[PBEsol] SrZrPt2Bi2 (R3m), +2.25% biaxial strain in the (0001) plane: lattice parameter along the a axis = 4.776 Å, length of lattice vector c = 23.37 Å, mass density = 10.65 g cm⁻³, avg. NN distance rNN = 2.773 Å, shortest Sr–neighbor distance in the first coordination shell = 3.068 Å, longest Sr–neighbour distance in the first coordination sphere = 3.425 Å
[LDA] trigonal Mg3S2Se (P3m1) (remark: without LO-TO splitting): maximum zone-center phonon frequency (no LO-TO splitting) = 379 1/cm
[PBEsol] Sn4Ge2SeTe5 (P3m1), +3% biaxial strain in the (0001) plane, other dimensions held: theoretical smallest direct gap = 0.314 eV
[MACE-MPA-0 (machine-learned potential)] monoclinic WTi3Si2Ge2 (Pm) (remark: doubtful: it relaxed to a cell whose proportions differ from the given one's by over 8%): minimum optical phonon frequency ω_min at the Γ point (imaginary modes negative) = 76.86 1/cm